Simulation summary

At the r²SCAN level, Cu2ZnSiTe2S2 in Fmm2 (temp. 300 K) shows a phononic part of the thermal conductivity of 5.0 W/m-K, a κ_lat without phonon-isotope scattering of 5.1 W/m-K, a lattice thermal conductivity including grain-boundary scattering (100 nm grains) of 2.5 W/m-K, a lattice thermal diffusivity (D_lat) of 2.9 mm²/s, a volumetric specific heat at constant volume of 1.73 MJ/(m³ K) and a Cv-weighted anharmonic phonon linewidth as % of frequency of 2.8.

According to r²SCAN, TiAuGa in F-43m (remark: signs depend on the cell's orientation) has a piezoelectric constant e14 of 0.30 C/m².

According to r2SCAN+rVV10, BaCaMgBi2 in Cmc21 has a Ba root mean square displacement (1D RMSD) at 0 K of 0.043 angstrom, a Ca root mean square displacement (1D RMSD) at 0 K of 0.055 angstrom, a Mg root mean square displacement (1D RMSD) at 0 K of 0.062 angstrom and a Bi root mean square displacement (1D RMSD) at 0 K of 0.037 angstrom.

According to r²SCAN, CuSi2P3 in Cc (remark: without LO-TO splitting) has a maximum zone-center phonon frequency (no LO-TO splitting) of 519 cm-1.

At the r2SCAN+rVV10 and r2SCAN level, BiSbTe3 in P2/m shows a mean energy of the longitudinal polar phonons of 15 meV.

At the r2SCAN+rVV10 level, MgAl2Se4 in R-3m (temp. 600 K) shows a phonon frequency at 50% of cumulative κ_lat (grain size 100 nm) of 78 cm-1 and a phonon frequency at 90% of cumulative κ_lat (grain size 100 nm) of 128 cm-1.

At the r²SCAN level, KCu(CO3)F in Pmc21 shows an rms vibrational amplitude of F in the a direction at 298 K of 0.096 angstrom, an rms vibrational amplitude of F in the b direction at 298 K of 0.159 angstrom and a u_rms,∥c(F, 298 K) of 0.172 angstrom.

According to r²SCAN, Pr3RuO7 in Amm2 (remark: 4f levels left out) has an energy above hull (E_hull) of 0.0 meV/atom, a ρ of 6.71 g/cm3 and a M_tot (excl. 4f) of 0.00 μB per formula unit.

According to r²SCAN, ordered Ba0.5Sr0.5ZnOTe in P3m1 (temp. 300 K) has a phonon frequency at 50% of cumulative κ_lat (grain size 100 nm) of 57 cm-1 and a phonon frequency at 90% of cumulative κ_lat (grain size 100 nm) of 114 cm-1.

According to r2SCAN+rVV10, NaSrP in P-62m has a Na–P nearest-neighbor distance of 2.90 angstrom and a Sr–P nearest-neighbor distance of 3.17 angstrom.

At the r2SCAN and HSE06 level, K3GdSi2O7 in P63/mcm shows an electronic part of the relative permittivity (εel) of 2.58, an ionic contribution to the dielectric constant of 5.86, a refr. index of 1.60, a Δn of 0.002, a reflectivity below the band gap of 0.054 and an optical polarizability of 16.9 Å³ per formula unit.

At the r2SCAN+rVV10 level, Ga2AlTe3 in C2/m (temp. 300 K) shows a cutoff frequency for 50% of the phonon heat transport of 36 cm-1 and a cutoff frequency for 90% of the phonon heat transport of 77 cm-1.

At the r²SCAN level, Pr2O2(CN2) in P-3m1 (at 300 K) shows a median vg of heat-carrying phonons along the direction of lowest κ of 2.3 km s⁻¹ and a median lifetime of heat-carrying phonons along the direction of lowest thermal conductivity of 17 ps.

At the r2SCAN+rVV10 level, CdAlBiTe in R3m (temp. 600 K) shows a κL along a in a single 100 nm grain of 1.7 W/m-K, a phonon thermal conductivity in the b direction inside one 100 nm grain of 1.7 W/m-K and an intragrain lattice thermal conductivity along c for a grain size of 100 nm of 1.3 W/m-K.

At the r²SCAN level, PdCrSnO6 in P42nm (temp. 600 K) shows a phononic part of the thermal conductivity of 7.9 W/m-K, a κ_lat without phonon-isotope scattering of 8.0 W/m-K, a lattice thermal conductivity including grain-boundary scattering (100 nm grains) of 5.9 W/m-K, a lattice thermal diffusivity (D_lat) of 2.2 mm²/s, a volumetric specific heat at constant volume of 3.53 MJ/(m³ K) and a Cv-weighted anharmonic phonon linewidth as % of frequency of 2.4.

At the r²SCAN level, La2Be2GeO7 in P-421m shows a mean energy of the longitudinal polar phonons of 66 meV.